PBEsol predicts that Ru4CoAu4 (space group I4/mmm) has a density of 15.66 g/cm³, a mean distance to the nearest neighbour of 2.637 Å, a lattice constant a of 8.350 Å, a lattice constant c of 3.806 Å, a mean distance from Au to its 12 nearest neighbours of 2.775 Å and a mean distance from Co to its 12 nearest neighbours of 2.782 Å.

r2SCAN gives ordered YNiAl1.5Ga0.5 (space group Cm) a density of 5.266 g/cm³, a mean distance to the nearest neighbour of 2.543 Å, a lattice constant a of 10.30 Å, a lattice constant b of 4.022 Å, a lattice constant c of 6.789 Å and a β of the conventional cell of 90.17 °.

r2SCAN predicts that Zr4TaNbSi4 (space group P4/m) has a density of 7.054 g/cm³, a mean distance to the nearest neighbour of 2.592 Å, a lattice constant a of 6.870 Å, a lattice constant c of 3.746 Å, a mean distance from Ta to its 4 nearest neighbours of 2.712 Å and a mean distance from Nb to its 4 nearest neighbours of 2.721 Å.

r2SCAN+rVV10 gives MnVSn2Se8 (space group P-1) (remark: not the ground state) a density of 5.741 g/cm³, a mean distance to the nearest neighbour of 2.559 Å, a lattice constant a of 6.875 Å, a lattice constant b of 6.985 Å, a lattice constant c of 7.437 Å and a mean distance from Mn to its 6 nearest neighbours of 2.536 Å.

r2SCAN+rVV10 gives ordered Ba0.5Ca0.5B2F8 (space group C2/m) a density of 3.468 g/cm³, a mean distance to the nearest neighbour of 1.501 Å, a lattice constant a of 12.14 Å, a lattice constant b of 4.939 Å, a lattice constant c of 9.220 Å and a β of the conventional cell of 114.7 °.

HSE06 gives GaGe3C3N (space group Pm) a density of 5.965 g/cm³, a mean distance to the nearest neighbour of 1.952 Å, a lattice constant a of 5.265 Å, a lattice constant b of 3.211 Å, a lattice constant c of 5.561 Å and a β of the conventional cell of 90.09 °.

r2SCAN gives Ta4NbPt (space group Amm2) a density of 16.09 g/cm³, a mean distance to the nearest neighbour of 2.793 Å, a lattice constant a of 3.344 Å, a lattice constant b of 4.615 Å, a lattice constant c of 13.53 Å and a mean distance from Nb to its 8 nearest neighbours of 2.825 Å.

r2SCAN gives Ga3AlAs4 (space group Amm2) a density of 4.882 g/cm³, a mean distance to the nearest neighbour of 2.454 Å, a lattice constant a of 4.012 Å, a lattice constant b of 8.021 Å, a lattice constant c of 11.33 Å and a mean distance from As to its 4 nearest neighbours of 2.455 Å.